Computed values

| Compound | Space group | Case | Theory | Mean atomic volume [A^3/atom] |
|---|---|---|---|---|
| TiFeNiAl | F-43m, cubic | +4.5% biaxial strain in the (001) plane | r2SCAN | 13.1 |
| In4Ga2N5As | P3m1, trigonal | - | r2SCAN | 15.8 |
| Ba2SrNP | P4/mmm, tetragonal | - | LDA | 27.7 |
| SrMgPtGe2 | I-4m2 | - | PBEsol | 20.1 |
| Cs2K3ClI4 | Immm, orthorhombic | - | r2SCAN | 47.9 |
| CsCdYF6 | P312 | - | r²SCAN+D3(BJ)-ATM+SOC | 21.5 |
| magnesium carbodiimide | R-3m, rhombohedral | -0.8% uniaxial strain along [11-20] | PET-MAD-S 1.6 (machine-learned potential) | 10.8 |
| HfPdAgSi2 | I-4m2, tetragonal | - | HSE06 | 16.1 |
| In2CF2 | P-3m1 | - | r²SCAN+SOC | 13.1 |
| Ga2SbS4 | I4/m | +0.8% biaxial strain in the (001) plane | HSE06 | 24.7 |
| rhenium nitride tetrachloride | I4, tetragonal | at 2 GPa | LDA | 19.1 |
| TiWZn4 | P4/mmm, tetragonal | - | rev-vdW-DF2 | 14.6 |